First-principles data

Q: What does HSE give for Rh6CuNiAl4 (I4/mmm)?
A: The density of states within about 0.4 eV of the Fermi level is 0.279 states/eV per atom, the spin polarisation near the Fermi level is -7.53 % and the largest spin moment on one atom is 1.397 μB.

Q: What does WC give for TiNb2Si2 (P4/mbm)?
A: The density of states within about 0.4 eV of the Fermi level is 0.397 states/eV per atom.

Q: What does vdW-DF3-opt2 give for Pt3Ag2 (C2/m)?
A: The density of states within about 0.4 eV of the Fermi level is 0.820 states/eV per atom.

Task: estimate the HSE result for Mo2Ge (I4/mcm).
Answer: density of states within about 0.4 eV of the Fermi level 0.630 states/eV per atom and highest zone-centre vibration of the computed cell 345.7 cm⁻¹

Q: What does GGA-PBEsol give for ScAlRh2 (Immm)?
A: The density of states within about 0.4 eV of the Fermi level is 0.226 states/eV per atom and the highest zone-centre vibration of the computed cell is 338.6 cm⁻¹.

Q: What does r²SCAN give for SrCu3O4 (P4/mmm)?
A: The density of states within about 0.4 eV of the Fermi level is 0.260 states/eV per atom, the spin polarisation near the Fermi level is 17.91 % and the largest spin moment on one atom is 0.595 μB.

Q: What does LDA give for W4GeSi7 (Pmm2)?
A: The density of states within about 0.4 eV of the Fermi level is 0.139 states/eV per atom.

Task: estimate the TASK result for Sn3STe5 (R3).
Answer: density of states within about 0.4 eV of the Fermi level 0.481 states/eV per atom